Computed values

formula & method & compression modulus [GPa] \\
\hline
CsCl-type SiRu & PET-OMat-S (machine-learned potential) & 249 \\